First-principles data

ReO3Cl in P2_1/c
functional: r2SCAN+rVV10
electrons per atom (filled shells, Re 5d): 4.0
band centre from the valence band top (filled shells, Re 5d): -4.03 eV
electrons per atom (filled shells, O 2p): 4.6
band centre from the valence band top (filled shells, O 2p): -2.02 eV
electrons per atom (filled shells, Cl 3p): 5.2
band centre from the valence band top (filled shells, Cl 3p): -1.61 eV

SrHgRe2O8 in C2/m
functional: r2SCAN+rVV10
electrons per atom (filled shells, Hg 5d): 10
band centre from the valence band top (filled shells, Hg 5d): -3.85 eV
electrons per atom (filled shells, Re 5d): 3.8
band centre from the valence band top (filled shells, Re 5d): -5.63 eV
electrons per atom (filled shells, O 2p): 4.7
band centre from the valence band top (filled shells, O 2p): -3.47 eV

Cu4MgGa2Al2O4(AsO4)4 in P1
functional: r2SCAN+U
electrons per atom (filled shells, Cu 3d): 9.5
band centre from the Fermi level (filled shells, Cu 3d): -3.28 eV
electrons per atom (filled shells, Ga 4s): 0.5
band centre from the Fermi level (filled shells, Ga 4s): -8.44 eV
electrons per atom (filled shells, Ga 4p): 0.8
band centre from the Fermi level (filled shells, Ga 4p): -6.18 eV

PdCu5Au4 in P4/mmm
functional: DFT (r2SCAN)
electrons per atom (filled shells, Pd 4d): 9.5
band centre from the Fermi level (filled shells, Pd 4d): -2.72 eV
electrons per atom (filled shells, Cu 3d): 9.8
band centre from the Fermi level (filled shells, Cu 3d): -2.47 eV
electrons per atom (filled shells, Au 5d): 9.7
band centre from the Fermi level (filled shells, Au 5d): -4.85 eV

neptunium(III) sulfide in Pnma
functional: DFT (r2SCAN)
electrons per atom (filled shells, Np 6d): 2.0
electrons per atom (filled shells, Np 5f): 4.2
band centre from the Fermi level (filled shells, Np 5f): -0.85 eV
electrons per atom (filled shells, S 3p): 4.5
band centre from the Fermi level (filled shells, S 3p): -3.58 eV

CrCo2 in Cmcm
functional: DFT (r2SCAN)
electrons per atom (filled shells, Cr 3d): 5.2
band centre from the Fermi level (filled shells, Cr 3d): -2.28 eV
electrons per atom (filled shells, Co 3d): 7.8
band centre from the Fermi level (filled shells, Co 3d): -2.42 eV

silver disilicate in C2/m
functional: DFT (r2SCAN)
electrons per atom (filled shells, Ag 4d): 9.8
band centre from the valence band top (filled shells, Ag 4d): -2.66 eV
electrons per atom (filled shells, Si 3p): 0.9
band centre from the valence band top (filled shells, Si 3p): -5.58 eV
electrons per atom (filled shells, O 2p): 5.2
band centre from the valence band top (filled shells, O 2p): -4.13 eV

W2Mo9 in C2/m
functional: DFT (r2SCAN)
electrons per atom (filled shells, W 5d): 4.8
band centre from the Fermi level (filled shells, W 5d): -3.12 eV
electrons per atom (filled shells, Mo 4d): 5.2
band centre from the Fermi level (filled shells, Mo 4d): -3.02 eV

PdPt2 in I4/mmm
functional: DFT (r2SCAN)
electrons per atom (filled shells, Pd 4d): 9.2
band centre from the Fermi level (filled shells, Pd 4d): -2.83 eV
electrons per atom (filled shells, Pt 5d): 8.9
band centre from the Fermi level (filled shells, Pt 5d): -3.27 eV

FrIn4Br5 in C2/m
functional: r2SCAN+rVV10
electrons per atom (filled shells, In 5s): 1.9
band centre from the valence band top (filled shells, In 5s): -2.86 eV
electrons per atom (filled shells, In 5p): 0.9
electrons per atom (filled shells, Br 4p): 5.4
band centre from the valence band top (filled shells, Br 4p): -2.78 eV

TlFe(CO3)2 in R-3
functional: r2SCAN+U
electrons per atom (filled shells, Tl 6s): 1.9
band centre from the valence band top (filled shells, Tl 6s): -2.28 eV
electrons per atom (filled shells, Tl 6p): 0.5
band centre from the valence band top (filled shells, Tl 6p): -3.52 eV
electrons per atom (filled shells, Fe 3d): 5.6
band centre from the valence band top (filled shells, Fe 3d): -6.00 eV

Co2ZrGe in Fm-3m
functional: DFT (r2SCAN)
electrons per atom (filled shells, Ge 4p): 3.2
band centre from the Fermi level (filled shells, Ge 4p): -4.07 eV